First-principles data

Q: What does LC-ωPBE-D3(BJ)/SMD//B3LYP-D4 with no outer waters give for the aqueous conversion of [Sb(C2O4)(OH)(H2O)] (distorted seesaw, singlet, ligand bound by 2 carboxyl O) to [Sb(C2O4)(OH)] (trigonal pyramidal, singlet, ligand bound by 2 carboxyl O) (balanced by liquid water; ligand, in any protonation state: oxalate) (remark: not checked against measurements)?
A: The standard ΔG at 25 °C is 7.4 kJ mol⁻¹.

Q: What does r2SCAN-D4/SMD//B3LYP-D4 with no outer waters give for the aqueous conversion of [Ni(NO3)(OH)(H2O)4] (octahedral, triplet, ligand bound by 1 O) to [Ni(NO3)(OH)(H2O)3] (octahedral, triplet, ligand bound by 2 O) (balanced by liquid water; ligand, in any protonation state: nitrate) (remark: not checked against measurements)?
A: The standard ΔG at 25 °C is -3.7 kJ mol⁻¹.

Task: estimate the r2SCAN-D4/SMD//B3LYP-D4 with no outer waters result for the aqueous conversion of [Fe(C3H7NO2)(OH)(H2O)4]²⁺ (octahedral, sextet, ligand bound by 1 carboxyl O, protonated at amine N) to [Fe(C3H7NO2)(OH)(H2O)3]²⁺ (octahedral, sextet, ligand bound by 2 carboxyl O, protonated at amine N) (balanced by liquid water; ligand, in any protonation state: L-alaninate) (remark: not checked against measurements).
Answer: standard ΔG at 25 °C 8.7 kJ mol⁻¹

Q: What does PBE0-D3(BJ)/SMD//B3LYP-D4 with no outer waters give for the aqueous conversion of [RuO(H2O)5]²⁺ (octahedral, triplet) to [Ru(OH)2(H2O)4]²⁺ (octahedral, singlet) (balanced by liquid water) (remark: not checked against measurements)?
A: The standard ΔG at 25 °C is 24.0 kJ mol⁻¹.

Task: estimate the PBE0-D3(BJ)/SMD//B3LYP-D4 with no outer waters result for the aqueous conversion of [NbO(C2H3O2)(OH)3(H2O)]⁻ (distorted octahedral, singlet, ligand bound by 1 carboxyl O) to [NbO(C2H3O2)(OH)3]⁻ (octahedral, singlet, ligand bound by 2 carboxyl O) (balanced by liquid water; ligand, in any protonation state: acetate) (remark: not checked against measurements).
Answer: standard ΔG at 25 °C -2.7 kJ mol⁻¹

Task: estimate the r2SCAN-D4/SMD//B3LYP-D4 with no outer waters result for the aqueous conversion of [Si(C4H4O6)(OH)3]⁻ (trigonal bipyramidal, singlet, ligand bound by 1 alcohol O and 1 carboxyl O, protonated at alcohol O and carboxyl O) to [Si(C4H3O6)(OH)2]⁻ (tetrahedral, singlet, ligand bound by 1 alcohol O and 1 carboxyl O, protonated at alcohol O) (balanced by liquid water; ligand, in any protonation state: L-tartrate) (remark: not checked against measurements).
Answer: standard ΔG at 25 °C 18.5 kJ mol⁻¹

Task: estimate the PBE0-D3(BJ)/SMD//B3LYP-D4 with no outer waters result for the aqueous conversion of [Cd(H2O)7]²⁺ (capped trigonal prismatic, singlet) to [Cd(H2O)5]²⁺ (trigonal bipyramidal, singlet) (balanced by liquid water) (remark: not checked against measurements).
Answer: standard ΔG at 25 °C 2.7 kJ mol⁻¹

Task: estimate the PBE0-D3(BJ)/SMD//B3LYP-D4 with no outer waters result for the aqueous conversion of [Ti(C6H5O7)(OH)3]²⁻ (distorted octahedral, singlet, ligand bound by 1 alcohol O and 2 carboxyl O, protonated at carboxyl O) to [Ti(C6H5O7)(OH)3]²⁻ (octahedral, singlet, ligand bound by 1 alcohol OH and 2 carboxyl O, protonated at coordinated alcohol O) (ligand, in any protonation state: citrate) (remark: not checked against measurements).
Answer: standard ΔG at 25 °C 3.3 kJ mol⁻¹

Task: estimate the LC-ωPBE-D3(BJ)/SMD//B3LYP-D4 with no outer waters result for the aqueous conversion of [SiO(H2SiO4)(H3SiO4)(OH)]²⁻ (tetrahedral, singlet, ligand bound by 2 O, protonated at O ×5) to [Si(H2SiO4)(H3SiO4)(OH)3]²⁻ (trigonal bipyramidal, singlet, ligand bound by 2 O, protonated at O ×5) (balanced by liquid water; ligand, in any protonation state: silicate) (remark: not checked against measurements).
Answer: standard ΔG at 25 °C 30.1 kJ mol⁻¹

Q: What does ωB97M-V/SMD//B3LYP-D4 with 12 explicit outer waters and a learned potential's vibrations give for the aqueous conversion of [Ti(OH)(H2O)5]³⁺ (octahedral, singlet) to [Ti(OH)(H2O)6]³⁺ (pentagonal bipyramidal, singlet) (balanced by liquid water) (remark: not checked against measurements; unsure by about 10 kJ/mol)?
A: The standard ΔG at 25 °C is 23.0 kJ mol⁻¹.

Task: estimate the PBE0-D3(BJ)/SMD//B3LYP-D4 with no outer waters result for the aqueous conversion of [Hf(C5H7O2)(OH)(H2O)4]²⁺ (pentagonal bipyramidal, singlet, ligand bound by 2 carbonyl O) to [Hf(C5H7O2)(OH)(H2O)5]²⁺ (dodecahedral, singlet, ligand bound by 2 carbonyl O) (balanced by liquid water; ligand, in any protonation state: acetylacetonate) (remark: not checked against measurements).
Answer: standard ΔG at 25 °C 18.6 kJ mol⁻¹

Q: What does LC-ωPBE-D3(BJ)/SMD//B3LYP-D4 with no outer waters give for the aqueous conversion of [Al(C6H6O7)(H2O)3]⁺ (octahedral, singlet, ligand bound by 1 alcohol OH and 2 carboxyl O, protonated at carboxyl O and coordinated alcohol O) to [Al(C6H7O7)(OH)(H2O)4]⁺ (octahedral, singlet, ligand bound by 1 carboxyl O, protonated at alcohol O and carboxyl O ×2) (balanced by liquid water; ligand, in any protonation state: citrate) (remark: not checked against measurements)?
A: The standard ΔG at 25 °C is 55.2 kJ mol⁻¹.